Relaxed structures from a DFT study of an ordered monolayer of the thiol C11H25NS (R-SH → RS* + H*, R = 11-aminoundecyl, H* on a surface anion) on bare GaN(10-10)

They can include metastable forms, forms that only their symmetry keeps from distorting, and reference structures, such as a clean host or a free molecule. Many lattices were held, and may come from another functional. Learned potentials proposed many of the starting structures, and made any amorphous part.

A slab (22 C, 40 Ga, 50 H, 42 N and 2 S atoms), relaxed in rev-vdW-DF2 with the first 40 atoms held:
156
Lattice="-13.6372 -1.5158 0 -0.3234 -6.0632 0 0 0 48" pbc="T T F"
N -5.444 -6.62 1
N -13.497 -5.104 1
N -2.652 -5.104 1
N -10.705 -3.588 1
N -7.912 -2.072 1
Ga -12.642 -6.679 1.248
Ga -9.85 -5.163 1.248
Ga -7.057 -3.647 1.248
Ga -4.265 -2.131 1.248
Ga -1.473 -0.616 1.248
Ga -4.343 -5.317 1.797
Ga -12.396 -3.802 1.797
Ga -1.551 -3.802 1.797
Ga -9.604 -2.286 1.797
Ga -6.812 -0.77 1.797
N -10.855 -6.64 1.881
N -8.063 -5.125 1.881
N -5.271 -3.609 1.881
N -13.324 -2.093 1.881
N -2.479 -2.093 1.881
N -4.051 -5.856 3.729
N -12.104 -4.341 3.729
N -1.259 -4.341 3.729
N -9.312 -2.825 3.729
N -6.519 -1.309 3.729
Ga -11.179 -6.043 3.779
Ga -0.334 -6.043 3.779
Ga -8.387 -4.527 3.779
Ga -5.595 -3.012 3.779
Ga -2.803 -1.496 3.779
N -12.261 -7.38 4.649
Ga -5.745 -6.065 4.622
N -9.469 -5.864 4.649
Ga -2.953 -4.549 4.622
N -6.677 -4.348 4.649
Ga -11.006 -3.033 4.622
Ga -0.161 -3.033 4.622
N -3.885 -2.832 4.649
Ga -8.214 -1.517 4.622
N -1.093 -1.316 4.649
Ga -12.568 -6.815 6.516
N -5.453 -6.614 6.478
Ga -9.763 -5.312 6.528
N -13.505 -5.098 6.519
N -2.64 -5.113 6.476
Ga -6.989 -3.781 6.525
N -10.707 -3.594 6.494
Ga -4.197 -2.259 6.505
N -7.911 -2.056 6.513
Ga -1.392 -0.769 6.516
Ga -7.135 -6.786 7.429
N -10.878 -6.626 7.435
Ga -4.358 -5.283 7.36
N -8.077 -5.089 7.449
Ga -12.392 -3.776 7.426
Ga -1.579 -3.807 7.421
N -5.277 -3.563 7.429
Ga -9.62 -2.283 7.423
N -13.335 -2.061 7.449
N -2.494 -2.094 7.421
N -4.035 -5.877 9.15
Ga -11.129 -6.061 9.312
N -12.091 -4.358 9.316
Ga -5.632 -3.05 9.312
N -9.318 -2.852 9.293
Ga -2.766 -1.496 9.275
Ga -0.034 -0.027 9.334
Ga -8.353 -4.556 9.404
N -1.3 -4.379 9.372
N -6.465 -1.295 9.357
Ga -0.244 -2.902 9.975
Ga -8.275 -1.406 9.976
N -9.473 -5.876 10.201
Ga -5.71 -5.916 10.152
Ga -3.052 -4.604 10.215
N -6.668 -4.324 10.216
N -3.869 -2.838 10.169
N -11.929 -1.342 10.155
N -1.12 -1.309 10.213
Ga -10.984 -3.071 10.299
H -12.4 -7.145 11.141
H -4.025 -2.514 11.134
S -4.093 -5.65 12.118
H -13.003 -5.421 12.055
H -5.709 -3.863 12.33
H -10.59 -5.624 12.404
S -10.66 -3.208 12.525
H -0.692 -6.089 12.904
C -11.13 -4.9 13.038
C -4.978 -4.309 13.029
C -12.634 -5.192 13.084
H -6.421 -6.649 13.259
H -4.221 -3.56 13.317
H -13.191 -4.295 13.406
H -7.639 -5.383 13.49
H -12.127 -7.138 13.88
C -0.633 -5.558 13.876
H -1.459 -4.819 13.878
C -12.916 -6.375 14.018
C -6.782 -5.887 13.979
H -10.726 -4.991 14.061
H -1.698 -2.022 14.074
H -7.729 -2.27 14.249
C -5.667 -4.878 14.264
H -8.926 -1.053 14.682
H -6.078 -4.031 14.846
H -4.908 -5.354 14.907
H -2.639 -0.788 14.915
C -1.717 -1.397 14.99
C -0.489 -0.487 15.029
H -12.808 -6.006 15.055
H -13.218 -2.638 15.083
C -8.014 -1.56 15.052
C -7.222 -6.602 15.256
H -9.133 -4.082 15.344
H -2.894 -3.955 15.437
H -6.017 -1.051 15.692
H -10.354 -2.878 15.766
H -0.828 -5.984 15.98
H -7.533 -5.859 16.016
C -9.438 -3.377 16.143
H -3.904 -2.695 16.16
C -1.774 -2.284 16.238
C -2.954 -3.253 16.292
H -0.832 -2.863 16.309
C -8.336 -2.337 16.329
H -10.623 -5.852 16.373
H -7.417 -2.839 16.693
H -4.007 -5.798 16.81
H -11.804 -4.624 16.856
H -8.624 -1.626 17.128
H -1.789 -1.637 17.137
C -10.901 -5.168 17.199
H -11.749 -1.592 17.295
C -9.769 -4.164 17.411
H -5.115 -4.582 17.463
C -4.142 -5.077 17.639
C -3.008 -4.054 17.598
H -2.04 -4.572 17.745
H -13.269 -6.456 17.792
H -8.864 -4.694 17.766
C -12.375 -7.007 18.138
H -4.891 -1.419 18.149
H -10.044 -3.459 18.22
C -11.256 -6.001 18.431
H -3.108 -3.351 18.449
H -10.359 -6.543 18.788
C -4.222 -5.858 18.946
N -5.028 -0.737 18.901
H -3.24 -6.344 19.137
N -12.468 -1.816 19.241
H -11.572 -5.335 19.256
H -11.678 -2.381 19.565
H -4.401 -5.16 19.782
H -5.098 -1.269 19.772
H -13.096 -7.319 20.042

A slab (22 C, 40 Ga, 50 H, 42 N and 2 S atoms), relaxed in rev-vdW-DF2 with the first 40 atoms held:
156
Lattice="-2.1454 10.6106 0 -8.053 1.5158 0 0 0 48" pbc="T T F"
N -2.328 0.959 1
N -7.589 3.991 1
N -4.797 5.507 1
N -2.005 7.022 1
N -7.266 10.054 1
Ga -6.734 2.416 1.248
Ga -3.942 3.932 1.248
Ga -1.15 5.448 1.248
Ga -6.411 8.479 1.248
Ga -3.619 9.995 1.248
Ga -1.228 2.262 1.797
Ga -6.489 5.293 1.797
Ga -3.697 6.809 1.797
Ga -8.957 9.841 1.797
Ga -6.165 11.357 1.797
N -4.948 2.455 1.881
N -2.155 3.97 1.881
N -7.416 7.002 1.881
N -4.624 8.518 1.881
N -9.885 11.549 1.881
N -0.935 1.723 3.729
N -6.196 4.754 3.729
N -3.404 6.27 3.729
N -8.665 9.302 3.729
N -5.873 10.818 3.729
Ga -0.011 0.02 3.779
Ga -5.272 3.052 3.779
Ga -2.48 4.567 3.779
Ga -7.74 7.599 3.779
Ga -4.948 9.115 3.779
Ga -2.63 1.514 4.622
N -6.354 1.715 4.649
N -3.561 3.231 4.649
Ga -7.89 4.546 4.622
Ga -5.098 6.062 4.622
N -8.822 6.263 4.649
Ga -2.306 7.578 4.622
N -6.03 7.778 4.649
N -3.238 9.294 4.649
Ga -7.567 10.609 4.622
N -2.329 0.964 6.532
Ga -6.666 2.282 6.508
Ga -3.852 3.791 6.523
N -7.601 3.991 6.481
Ga -1.086 5.308 6.522
N -4.77 5.517 6.487
N -2.033 7.021 6.499
Ga -6.328 8.341 6.511
Ga -3.545 9.849 6.528
N -7.26 10.055 6.478
Ga -1.23 2.311 7.437
N -4.961 2.455 7.416
Ga -6.488 5.32 7.351
N -7.417 7.027 7.403
Ga -8.975 9.863 7.367
Ga -6.191 11.353 7.425
N -9.894 11.587 7.437
N -2.176 4.011 7.467
Ga -3.707 6.814 7.487
N -4.648 8.536 7.467
N -6.162 4.738 9.147
N -8.657 9.279 9.167
Ga -5.212 3.058 9.265
Ga -7.785 7.545 9.266
Ga -2.198 10.584 9.319
N -0.895 1.726 9.36
Ga -2.444 4.549 9.435
N -3.413 6.266 9.444
Ga -4.879 9.092 9.357
N -5.906 10.77 9.377
Ga -2.702 1.642 9.987
Ga -7.839 4.679 10.139
N -6.341 1.723 10.155
N -3.582 3.231 10.223
Ga -5.18 6.002 10.23
N -8.796 6.276 10.207
Ga -2.273 7.688 10.184
N -6.04 7.754 10.196
N -3.232 9.303 10.235
Ga -7.673 10.578 10.194
H -6.47 2.06 11.12
H -6.24 8.046 11.164
S -6.281 4.806 12.112
S -8.708 9.538 12.145
H -9.981 11.596 12.307
H -7.709 6.736 12.476
H -1.025 3.118 12.558
H -3.38 8.1 12.823
C -9.676 10.828 13.034
C -7.406 5.879 13.096
H -4.119 10.431 13.403
H -3.361 3.201 13.491
C -8.645 5.071 13.48
H -1.944 5.237 13.485
C -2.875 8.671 13.626
H -5.617 8.468 13.772
H -9.031 11.279 13.806
H -6.857 6.234 13.983
H -8.358 4.222 14.128
C -1.681 4.392 14.15
C -3.88 9.683 14.185
C -2.932 3.56 14.447
H -2.597 7.94 14.406
H -4.348 5.187 14.629
C -5.161 8.981 14.643
H -6.537 10.659 14.572
H -5.687 3.083 14.694
H -7.916 8.614 14.931
H -2.641 2.657 15.02
H -3.432 10.241 15.03
H -1.293 4.834 15.089
C -4.001 4.322 15.229
C -6.206 9.887 15.295
H -4.89 8.177 15.357
C -5.198 3.454 15.617
C -7.414 9.091 15.795
H -7.883 2.924 15.909
H -6.566 5.104 15.934
H -8.834 10.721 15.95
H -3.546 4.747 16.146
H -5.753 10.434 16.143
H -4.845 2.561 16.17
H -1.962 6.956 16.248
H -7.052 8.26 16.434
C -6.228 4.195 16.472
C -8.435 9.908 16.587
C -7.446 3.346 16.835
H -2.126 1.358 16.953
H -0.77 3.49 16.984
C -1.543 7.534 17.095
H -3.023 9.11 17.058
H -4.219 6.901 17.257
H -7.122 2.476 17.439
H -5.742 4.554 17.401
H -7.932 10.415 17.433
C -8.526 4.125 17.588
H -9.209 8.294 17.807
C -2.674 8.324 17.755
C -1.716 1.773 17.892
H -3.124 3.407 17.955
H -5.318 9.024 18.082
C -3.854 7.438 18.155
H -6.483 6.849 18.253
H -1.433 0.902 18.517
H -8.103 4.525 18.53
C -2.817 2.561 18.594
H -2.285 8.858 18.645
N -4.001 1.714 18.811
C -5.019 8.205 18.772
H -3.524 6.658 18.865
N -6.116 7.284 19.105
H -4.755 2.253 19.245
H -3.775 0.953 19.458
H -2.408 3.002 19.529
H -6.897 7.784 19.537
H -4.687 8.685 19.71
